Formula; Space group; System; Theory; Energy relative to the unstrained cell [meV/atom]; Mean in-plane stress, positive in tension [GPa]
ZnGeN2; R-3m, No. 166; -3.6% equibiaxial strain in (0001); PET-MAD-S 1.6+D3(BJ) (machine-learned potential); 48.12; -24.61
L12 MgAg3; Pm-3m; -2.4% biaxial strain in the (001) plane, other dimensions held; EAM (force field); 12.55; -5.009